[HSE06 on r2SCAN+rVV10 geometries] a free-standing (011) film of 8 cation layers cut from monoclinic (P21/c) HfO2, in-plane lattice relaxed, with areas as cut, bare (remark: not checked against measurements): surface energy (mean of both faces) = 1.58 J/m², energy relative to the bulk monoclinic (P21/c) phase = 460.4 meV per cation, magnitude of the difference between its faces' vacuum levels = 0.01 eV
[PBEsol on r2SCAN+rVV10 geometries] m-ZrO2 (110) slab in vacuum (P21/c, 8 cation layers), under +1.5% biaxial strain, clean surfaces (remark: not checked against measurements): surface energy (mean of both faces, relative to the equally strained crystal) = 1.33 J/m², energy relative to the bulk monoclinic (P21/c) phase without strain = 430.6 meV per cation, energy of the equally strained crystal that it was cut from relative to the bulk monoclinic (P21/c) phase without strain = 18.6 meV per cation, magnitude of the difference between its faces' vacuum levels = 0.00 eV